PBEsol gives RuPtO4 (Cmmm) a volume of 10.6 Å³ per atom.
MACE-MPA-0 (machine-learned potential) predicts that AgAlSe2O8 (C2/m, #12) has a volume of 14.6 Å³ per atom.